Simulation summary

rhombohedral Ag2AlCu2 (R3m) (+3.6% uniaxial strain along [0001], other dimensions held) was studied in GGA-PBEsol, where its mean nearest-neighbour distance equals 2.639 Å, its minimum first-shell distance around Al equals 2.588 Å and its longest center-to-vertex distance in the Al coordination polyhedron equals 2.841 Å.
Within DFT-LDA, rhombohedral GaIn2LuO6 (R3) (on the lattice of ScIn2GaO6) is found to have a mean nearest-neighbour distance of 2.013 Å and an average Lu-site bond length (6 nearest neighbors) of 2.166 Å.
orthorhombic CoMoNi2 (Pmmm) (on the lattice of MnCoNi2) was studied in GGA-PBEsol, where its mean nearest-neighbour distance equals 2.399 Å and its average Mo-site bond length (12 nearest neighbors) equals 2.494 Å.
monoclinic LuO8ScTa2 (P2) (-3% uniaxial strain along [001], other dimensions held) was studied in GGA-PBEsol, where its mean nearest-neighbour distance equals 1.947 Å, its minimum first-shell distance around O equals 1.884 Å and its longest center-to-vertex distance in the O coordination polyhedron equals 2.247 Å.
tetragonal sodium carbide (I41/acd) (+2.25% biaxial strain in the (001) plane, other dimensions held) was studied in GGA-PBE, where its mean nearest-neighbour distance equals 1.959 Å, its minimum first-shell distance around C equals 1.265 Å and its longest center-to-vertex distance in the C coordination polyhedron equals 1.265 Å.
monoclinic GeN4SiSn2 (Pc) (on the lattice of Zn2GeSiN4) was studied in GGA-PBEsol, where its mean nearest-neighbour distance equals 1.794 Å and its average Sn-site bond length (4 nearest neighbors) equals 2.201 Å.
A sheet of BN (+2% biaxial strain in its plane) was studied in GGA-PBEsol, where its mean nearest-neighbour distance equals 1.475 Å, its vertical height h between the lowest and highest atoms equals 0.000 Å, its minimum first-shell distance around B equals 1.475 Å and its longest center-to-vertex distance in the B coordination polyhedron equals 1.475 Å.
orthorhombic lanthanum gallate (Imma) (+1.5% uniaxial strain along [001], other dimensions held) was studied in GGA-PBE, where its mean nearest-neighbour distance equals 2.097 Å, its minimum first-shell distance around La equals 2.406 Å and its longest center-to-vertex distance in the La coordination polyhedron equals 2.520 Å.
Within GGA-PBEsol, trigonal BiIn2O6Sc (P-3m1) (on the lattice of YBiIn2O6) is found to have a mean nearest-neighbour distance of 2.171 Å and an average Sc-site bond length (6 nearest neighbors) of 2.276 Å.
Within DFT-LDA, a freestanding sheet of MoSe4W is found to have a mean nearest-neighbour distance of 2.501 Å, a vertical height h between the lowest and highest atoms of 3.318 Å, a length of lattice vector a of 3.243 Å, a cell parameter along the b axis of 5.618 Å and an average Se-site bond length (3 nearest neighbors) of 2.502 Å.
tetragonal CaO9Pb2Zr3 (P4mm) (-1.5% biaxial strain in the (001) plane, other dimensions held) was studied in GGA-PBEsol, where its mean nearest-neighbour distance equals 2.101 Å, its minimum first-shell distance around Ca equals 2.384 Å and its longest center-to-vertex distance in the Ca coordination polyhedron equals 2.384 Å.
Within GGA-PBEsol, Cs2Ni3P2I2 (Fmm2) (+1% biaxial strain in the (100) plane, other dimensions held) is found to have a mean nearest-neighbour distance of 2.598 Å, a minimum first-shell distance around Cs of 3.643 Å and a longest center-to-vertex distance in the Cs coordination polyhedron of 3.973 Å.
Within GGA-PBEsol, tetragonal Fe2PdRu (P4/mmm) (+1.5% biaxial strain in the (100) plane, other dimensions held) (remark: not the ground state) is found to have a mean nearest-neighbour distance of 2.569 Å, a minimum first-shell distance around Fe of 2.546 Å and a longest center-to-vertex distance in the Fe coordination polyhedron of 3.146 Å.
A freestanding sheet of ReSeTe was studied in GGA-PBE, where its mean nearest-neighbour distance equals 2.591 Å, its vertical height h between the lowest and highest atoms equals 3.201 Å, its length of lattice vector a equals 3.581 Å and its average Re-site bond length (6 nearest neighbors) equals 2.616 Å.
Within GGA-PBE, trigonal Lu2Mg9Sc (P-3m1) (on the lattice of Lu2ScTl9) is found to have a mean nearest-neighbour distance of 3.322 Å and an average Mg-site bond length (12 nearest neighbors) of 3.348 Å.
Within GGA-PBEsol, a freestanding sheet of Br4CoPd is found to have a mean nearest-neighbour distance of 2.526 Å, a vertical height h between the lowest and highest atoms of 2.860 Å, a length of lattice vector a of 3.679 Å, a cell parameter along the b axis of 6.434 Å and an average Pd-site bond length (6 nearest neighbors) of 2.599 Å.